At the r²SCAN+U+rVV10 level, Cd3Cl8V (space group R-3m) shows a ΔE to next VB (same spin) of 0.02 eV.
According to DFT-r2SCAN, KNaO6 (space group P-1) has a ΔE to next VB (same spin) of 0.61 eV.
According to DFT-r2SCAN, MnSc2Se4 (space group C2/m) has a ΔE to next VB (same spin) of 0.00 eV.
According to DFT-r2SCAN, SrCm2O4 (space group Cmcm) has a ΔE to next VB (same spin) of 0.00 eV.
According to DFT-r2SCAN, BrCuLaNb2O7 (space group P4/mmm) has a ΔE to next VB (same spin) of 0.87 eV.
According to r²SCAN+U+rVV10, Cl6Cs2InTi (space group Immm) has a ΔE to next VB (same spin) of 0.00 eV.
According to r²SCAN+U+rVV10, KCdVBr6 (space group C2/c) has a ΔE to next VB (same spin) of 0.00 eV.
According to r²SCAN+U, F5MnSr (space group C2/c) has a ΔE to next VB (same spin) of 1.26 eV.